{"compound": "(11-20)-oriented GaZnMn4C2 surface", "space_group": "P-6m2, no. 187", "system": "film thickness 4.3 Å", "method": "BEEF-vdW", "net moment [μB/atom]": 1.15}